First-principles data

At the LAK on r²SCAN geometries level, an O atom (of a hydroxyl; neighbours Ga at 1.96 Å (which has 3 O), Ga at 2.17 Å (5 O), In at 2.22 Å (5 O); H at 1.002 Å; 1.0 Å from the defect) at an O vacancy holding two H (charge +2; as one H on metal and a hydroxyl; the missing O was bonded to 1 Ga and 2 Zn; nearest metals Ga at 1.8 Å, Zn at 2.5 Å, Zn at 2.8 Å, In at 3.1 Å and Ga at 3.7 Å) in InGaZnO₄ (amorphous, low density, 4.75 g/cm³) (remark: such values missed their lab check; a learned potential made the glass) shows a ¹⁷O quadrupole coupling constant (C_Q) of -3.94 MHz and a η (EFG) of 0.29.